Simulation summary

## intermetallic Fe₄Ir (space group #166), along: 0 0 1
r2SCAN results
c-axis ideal tensile strength σ_ideal: 28.1 GPa
critical strain at the ideal tensile strength: 28 %

## intermetallic Mn₆Fe₇ (space group #12), along: 0 0 1
r2SCAN results
c-axis ideal tensile strength σ_ideal: 3.48 GPa
critical strain at the ideal tensile strength: 14 %